Computed values

B₈PN₇ [#156] was studied in GFN1-xTB (tight binding), where its energy of mixing ΔE_mix (reference states: BN and BP, both in space group P63mc) equals 262.4 meV/atom.